Simulation summary

AuCu2InS4 (space group I-42m), v_Au× defect, 32-atom cell, from the pure elements | mBEEF (remark: doubtful: it includes the strain energy of another functional's geometry) | formation enthalpy: 0.89 eV
NaHCN2 (space group Pbcm), neutral N-on-C antisite, 40-atom cell, from the pure elements | LDA (remark: doubtful: it includes the strain energy of another functional's geometry) | formation enthalpy: 1.77 eV
Sr2AgCu3As4 (space group P-4m2), Ag_Cu× defect (4-fold site), 30-atom cell, from the pure elements | PET-OMat-S (machine-learned potential) | formation enthalpy: -0.10 eV
In4Ga4S3Se5 (space group P3m1), neutral Ga interstitial, 48-atom cell, from the pure elements | LDA (remark: doubtful: it includes the strain energy of another functional's geometry) | formation enthalpy: 0.82 eV
HMnNiO3 (space group Cmc21), v_Mn× defect, 24-atom cell, from the pure elements | PBEsol | formation enthalpy: 3.74 eV
Cu6BiO8 (space group Fm-3m), C_i× defect, 30-atom cell, from the pure elements | r²SCAN | formation enthalpy: 0.99 eV
YbRu2Si2 (space group I4/mmm), v_Si× defect, 25-atom cell, from the pure elements | r²SCAN (remark: doubtful) | formation enthalpy: 4.65 eV
La3AuAl3Si2 (space group P31m), v_Al× defect, 27-atom cell, from the pure elements | PBEsol | formation enthalpy: 0.98 eV
Cd3Zn3S4Se2 (space group P-4m2), v_Zn× defect (next to 2 S and 2 Se), 24-atom cell, from the pure elements | r²SCAN | formation enthalpy: 4.19 eV
Ti2Ni-type Hf2Rh, Hf_Rh× defect, 24-atom cell, Rh-rich | PET-OMat-S (machine-learned potential) | formation enthalpy: 2.95 eV
Sr2PtPd3Si4 (space group C222), N_i× defect, 30-atom cell, from the pure elements | SG4 (remark: doubtful: it includes the strain energy of another functional's geometry) | formation enthalpy: 0.13 eV
Mg2Pt5Sb (space group Pbam), Mg_Sb× defect, 32-atom cell, from the pure elements | MS-B86bl (remark: doubtful: it includes the strain energy of another functional's geometry) | formation enthalpy: -0.88 eV
YPtPdIn (space group P63mc), v_Pd× defect, 32-atom cell, from the pure elements | r²SCAN+SOC (remark: doubtful: it includes the strain energy of another functional's geometry) | formation enthalpy: 1.47 eV
Ga3Al2As4Sb (space group Cm), v_Ga× defect (site 2 of 3), 30-atom cell, from the pure elements | r²SCAN | formation enthalpy: 3.77 eV
Mg14CuAl (space group P-6m2), Al_Mg× defect (next to 2 Cu and 10 Mg), 48-atom cell, from the pure elements | r²SCAN (remark: doubtful: a reported test of magnetic order or of stability may not show what is said of it) | formation enthalpy: 0.11 eV
WSe6ICl6 (space group P-1), neutral Se vacancy (site 3 of 3), 28-atom cell, from the pure elements | PET-OMat-S (machine-learned potential) (remark: doubtful: it includes the strain energy of another functional's geometry) | formation enthalpy: 0.15 eV